Simulation summary

InGaZnO4 (R3m) with Nb on 4% of the Ga sites (4.9×10²⁰ cm⁻³), crystal with Ga and Zn in separate layers, periodic array of neutral dopants, at the undoped r2SCAN lattice, site symmetry m, no spin-orbit coupling
functional: TASK on r2SCAN geometries
remark: not checked against measurements
Fermi level above the conduction band edge (undoped host with as many electrons in jellium): 1.061 eV

arsenic dangling bond with two Ga and one In back-bond neighbors near the interface between Al2O3 and In0.5Ga0.5As(110), 1.1 Å into the In0.5Ga0.5As from interface 2, the lower (110) face of In0.5Ga0.5As against Al2O3, total charge -1, reaction: As-H + H in a bond of the channel → bare As + H2
functional: r2SCAN + transition-state theory with a kT/h prefactor
remark: one path at one site in one model; the reactants have a lower arrangement; not checked against measurements
log10 of the zero-point-corrected forward rate per second (at 125 °C): 7.9
log10 of the zero-point-corrected forward rate per second (at 400 °C): 10.2

(2×1)-reconstructed Si0.5Ge0.5(100) with each dimer atom capped by a single Cl, Ru atom (in O3Ru; bonded to 3 O, and to Ge of the surface) of reacted RuO4 (split into O2Ru (on Ge and Si), O (on Ge and Si) and O (on Si)), at a coverage of 0.82/nm²
functional: HSE06 ΔSCF on r2SCAN+rVV10 geometries
remark: its lab check passed, but had no case like this; one random arrangement of the alloy; its calibration, in a metal, may not carry over; other products may be lower; less sure, as electrons probably drifted into a level that the hole pulls down; less sure for a transition metal in a compound
core-level Ru 3d5/2 binding energy (from the vacuum level of the adsorbate-free surface, calibrated to one measured line): 287.63 eV

the reaction Ru(Me-amd)2(CO)2* → Ru(Me-amd)(CO)2* + Me-amd* on Ru(0001) precovered with 5.7 NH per nm², 1.59 nm² cell, Me-amd: N,N'-dimethylacetamidinate
functional: harmonic transition-state theory on RPBE//rev-vdW-DF2
remark: may be too fast, as any rise to the separated fragments isn't counted; the reactant is unbound in this method, so this means little
log10 of the forward rate constant in s⁻¹ (200 °C): 7.4
log10 of the forward rate constant in s⁻¹ (300 °C): 8.4
log10 of the forward rate constant in s⁻¹ (400 °C): 9.2

Pb-doped Sr5Ti4O13 (Ruddlesden-Popper phase, 4 Sr replaced per 2 formula units), lowest-energy configuration located, stress-free, space-group symmetry P-1, ideal Ruddlesden-Popper axes with a ≤ b, clamped single domain at 0 K
functional: LDA
remark: the same calculation in r2SCAN+rVV10 missed its lab check
mean static permittivity: 154
static permittivity along a: 191
static permittivity along b: 108
static permittivity along c: 164

Rh_5/CH3–Si(111) (one CH3 on each top-layer Si atom), most stable configuration found, no reaction with the surface
functional: r2SCAN+rVV10
remark: this method missed its lab check; an atom lies within the surface; may include a change of the surface itself; the lowest form lies wholly beneath the top layer; a much lower form may have been missed; the flat form isn't level
energy per atom relative to the bulk metal: 0.18 eV
binding energy per atom against free atoms (positive if bound): 5.61 eV
energy to split into adsorbed clusters of 3 and 2 atoms: 1.92 eV

β-Si3N4(0001) with 6.0 NH2 and 6.0 NH per nm², etch step (*N)2SiF2 + HCl(g) → (*N)SiClF2 + *NH (HCl breaking the Si-N back bond; once the site has reacted with 1 HF; the site also has a dative bond to *NH2), 1.50 nm² cell
functional: ωB97M-V//r2SCAN+rVV10
remark: not checked against measurements; other bonds change too
reaction energy (from the separated reactants to the product, at the best site found): -1.06 eV

free-standing (101) slab of polar orthorhombic (Pca21) Hf0.5Zr0.5O2 with 8 cation layers, P ∥ c, alternating Hf/Zr planes, 1 H2O(ads) per face and 1 H⁺ moved (P+ face → P− face) per 37 Å²
functional: r2SCAN on r2SCAN+rVV10 geometries
remark: not checked against measurements; the bare film is only metastable
energy change from the bare film (per cell, taking up H2O, negative if favorable): -4.930 eV

gallium monoarsenide, Rh dopant on a Ga site, overall spin moment 1 μB when the defect charge is +1, 2 μB when it is 0
functional: r²SCAN
remark: the spin is unsure; such values missed their lab check
emission width at 0 K (electron capture at charge +1): 0.10 eV
emission width at 0 K (hole capture at charge 0): 0.09 eV

the aqueous reaction H2O + ZrF3(OSi(OH)3) → Si(OH)4 + ZrF3(OH), undissociated molecules at 1 mol/L in pure water, no explicit solvent
functional: r2SCAN-D4/SMD//B3LYP-D4
remark: checked against only a few measurements
Gibbs energy of reaction at 25 °C: 1.5 kJ/mol

Cl-covered ZrN(100) at a coverage of 2.4 Cl atoms/nm², starting from the clean surface, reaction 1/2 Cl2(g) → Cl(surface), 0.84 nm² supercell
functional: RPBE//r2SCAN+rVV10
remark: not checked against measurements
mean reaction energy (from zero up to this coverage): -2.83 eV
mean reaction energy (from 1.2 per nm² up to this coverage): -2.71 eV

gas-phase dissociation LaCp2Br⁻ → LaCp2⁻ + Br
functional: ωB97M-V//ωB97X-D3(BJ)
remark: not checked against measurements; a ground state's spin is unsure; spin-contaminated
dissociation energy at 0 K: 5.06 eV

amorphous InGaZnO_x (In/Ga/Zn molar ratio 3/2/1), O atom (neighbours Ga at 1.83 Å (which has 4 O), Zn at 1.92 Å (4 O), In at 2.12 Å (5 O); 2.49 Å from the defect) at an O vacancy with one H 2.4 Å away (charge -1; as H on metal; the missing O was bonded to 1 In, 1 Ga and 2 Zn; the metals nearest to the vacant site are In at 1.7 Å, In at 1.9 Å, Ga at 2.5 Å, In at 2.5 Å and In at 3.4 Å)
functional: r²SCAN
remark: not checked against measurements; a learned potential made the glass; it may ionize in a larger cell; metals trap two of the electrons, and in HSE06 such forms are almost never as stable as charge +1; without the cell's charged background, about 0.2 eV higher per unit of positive charge; with the core hole its sign may differ
initial-state O 1s binding-energy shift (relative to its element's mean in the defect-free film): -0.44 eV
initial-state O 1s binding-energy shift (relative to the same atom without the defect): -0.67 eV

pristine (111) facet of Ni, ordered monolayer of the alkyne C8H6 (R-C≡CH → RCC* + ½ H2, R = phenyl)
functional: rev-vdW-DF2
remark: this kind of calculation missed its lab check
packing density with the lowest energy per molecule (out of 3.21, 3.85 and 4.81): 3.85 molecules/nm²

C in Fd-3m, Ge on C's site next to Mg on C's site, charge +1, spin 1/2, about Cs symmetry, nucleus: Mg with 9 C at 1.83 to 2.12 Å and 1 Ge at 2.25 Å, part of the defect, 1.86 Å from the atom with the most spin
functional: r2SCAN on HSE06 geometries
remark: the isotropic part lacks core polarization
isotropic ²⁵Mg hyperfine coupling a: -0.41 MHz
axial ²⁵Mg hyperfine coupling b (A∥ = a + 2b): -2.25 MHz

a-InGaZnO4 at a low density of 4.75 g/cm³, Ga atom (neighbours O at 1.79, 1.82, 1.83 and 1.85 Å; nearest metal Ga at 2.91 Å; 4.41 Å from the defect) at an O vacancy holding one H (charge 0; as H on metal; the missing O was bonded to 2 In and 1 Ga; nearest metals Ga at 1.8 Å, In at 2.3 Å, Zn at 2.9 Å, In at 3.0 Å and Ga at 3.1 Å)
functional: r²SCAN
remark: not checked against measurements; a learned potential made the glass; this method's Ga and In couplings were 30 to 70% too small in two measured radicals; the isotropic part lacks core polarization; this form is never the stable one in HSE06
isotropic ⁶⁹Ga hyperfine coupling: 69.6 MHz
principal ⁶⁹Ga hyperfine value (smallest in size): 65.5 MHz
principal ⁶⁹Ga hyperfine value (middle in size): 65.9 MHz
principal ⁶⁹Ga hyperfine value (largest in size): 77.4 MHz